Formula & Symmetry & System & Method & Highest phonon energy [meV] \\
\hline
Li$_{2}$IrSi$_{3}$ & P6$_{3}$/mmc, No. 194 & - & DFT-r2SCAN & 69 \\
D022 HfAl3 & I4/mmm & - & DFT-r2SCAN & 44 \\
In$_{7}$AlP$_{8}$ & F-43m, No. 216 & n-type carriers & PBEsol on HSE06 bands & 50 \\
CaPdPb & P-62m & - & PBEsol+SOC & 25 \\
C49 ZrSi$_{2}$ & - & - & DFT-r2SCAN & 57 \\
TiCu$_{2}$P$_{2}$ & P-3m1, No. 164 & - & DFT-r2SCAN & 48 \\
Zn$_{8}$Se$_{7}$S & F-43m, No. 216 & n-type carriers & PBEsol on HSE06 bands & 36 \\
Er$_{3}$Ir$_{3}$Ga$_{8}$ & Immm, No. 71 & - & DFT-r2SCAN & 32 \\
BaIr$_{2}$P$_{2}$ & I4/mmm, No. 139 & - & PBEsol+SOC & 53 \\
InZr$_{3}$N$_{2}$ & P6$_{3}$/mmc, No. 194 & - & DFT-r2SCAN & 63 \\
LaCoAl4 & Pmma & - & DFT-r2SCAN & 56 \\
LiTbCu$_{2}$P$_{2}$ & P-3m1, No. 164 & - & DFT-r2SCAN & 48 \\
PtTe$_{2}$ & P-3m1, No. 164 & - & DFT-r2SCAN & 22 \\
YRh$_{2}$ & Fd-3m, No. 227 & - & DFT-r2SCAN & 32 \\
Pd$_{5}$ZnSe & P4/mmm, No. 123 & - & DFT-r2SCAN & 31 \\
MgPd$_{2}$Sb & Fm-3m, No. 225 & - & PBEsol+SOC & 31 \\
MgCd$_{7}$Te$_{8}$ & F-43m, No. 216 & p-type transport & PBEsol on HSE06 bands+SOC & 31 \\
Ta$_{4}$Nb$_{4}$Ru & I4/mmm, No. 139 & - & DFT-r2SCAN & 28 \\
Ti$_{3}$Rh$_{2}$In$_{3}$ & P-62m, No. 189 & - & DFT-r2SCAN & 36 \\
chalcopyrite AgAlTe$_{2}$ & - & n-type carriers & PBEsol on HSE06 bands+SOC & 41 \\
Hf$_{4}$AlSnC$_{2}$ & P-6m2, No. 187 & - & DFT-r2SCAN & 78 \\
Y$_{2}$B$_{3}$C$_{2}$ & Cmmm, No. 65 & - & DFT-r2SCAN & 200 \\
La$_{5}$Ru$_{2}$ & C2/c, No. 15 & - & DFT-r2SCAN & 18 \\
Sc$_{2}$InN & P6$_{3}$/mmc, No. 194 & - & DFT-r2SCAN & 61 \\
ZrTiN$_{2}$ & P4/mmm, No. 123 & - & DFT-r2SCAN & 78 \\
D023 TiAl$_{3}$ & I4/mmm, No. 139 & - & DFT-r2SCAN & 50 \\
CaMg$_{2}$Au$_{4}$ & I4/mmm, No. 139 & - & DFT-r2SCAN & 47 \\
Nb$_{3}$Te & Pm-3n, No. 223 & - & PBEsol+SOC & 34 \\
L12-ordered Cu$_{3}$Ag & - & - & DFT-r2SCAN & 30 \\
zinc-blende InP & - & p-type transport & PBEsol on HSE06 bands+SOC & 42 \\
CuGe & P63/mmc & - & DFT-r2SCAN & 35 \\
MoAl$_{5}$ & P6$_{3}$22, No. 182 & - & DFT-r2SCAN & 52 \\